Simulation summary

1. PbHg$_4$Se$_5$ (100) surface (No. 44), thickness t = 8.8 Å: DFT (PBEsol) electron affinity 4.20 eV
2. Na$_3$Ba$_3$As$_2$Bi (10$\bar{1}$0) surface (No. 189), thickness t = 14.2 Å: r2SCAN meta-GGA electron affinity 1.50 eV
3. Ag2SO3 (P21/c), (001) surface, 9.4 Å film: mTASK electron affinity 1.87 eV
4. Tl4InBr5 (I4/m), (110) surface, 7.3 Å film: DFT (PBEsol) electron affinity 2.81 eV
5. LaCrS3 (Pnma), (010) surface, 3.8 Å film: HSEsol electron affinity 4.82 eV
6. GaVO$_4$ (001) surface (No. 12), thickness t = 18.6 Å: optB88-vdW electron affinity 4.78 eV
7. Ga$_5$N$_2$P$_2$As (100) surface (No. 44), thickness t = 7.3 Å: HSE06 hybrid DFT electron affinity 3.88 eV
8. Na$_3$GaI$_4$ (100) surface (No. 139), thickness t = 6.4 Å: DFT (PBEsol) electron affinity 2.26 eV
9. ordered Ga$_{0.5}$Al$_{0.5}$Bi (11$\bar{2}$0) surface (No. 160), thickness t = 4.5 Å: HSE06 hybrid DFT electron affinity 3.49 eV
10. Sc2MnNiO6 (P21/c), (010) surface, 8.0 Å film: HISS (remark: not the ground state) electron affinity 4.40 eV
11. Ga3NAsSb (Imm2), (100) surface, 5.6 Å film: HSE06 hybrid DFT electron affinity 4.51 eV
12. CdSnZn$_2$Te$_4$ (100) surface (No. 82), thickness t = 9.8 Å: DFT-LDA electron affinity 4.46 eV